With r2SCAN+rVV10 shifted to the HSE06 gap, we obtain for C$_{10}$H$_{13}$BrN$_2$O$_4$ (space group #4) a real part of the refractive index at 589 nm with the electric field 32° off the a axis of 1.67, a refractive index at 589 nm for light polarized along b of 1.72 and an index of refraction at 589 nm for light polarized 25° from the c-axis of 1.94.
With r2SCAN+U shifted to the HSE06 gap, we obtain for BaCaFe4O7 (space group Cc) a real part of the refractive index at 589 nm with the electric field 9° off the a axis of 2.22, a refractive index at 589 nm for light polarized along b of 2.34 and an index of refraction at 589 nm almost perpendicular to the ab-plane of 2.42.